| formula | space group | theory | computed band gap [eV] |
|---|---|---|---|
| Ti2SiGe | Pm | HSE12s | 0.00 |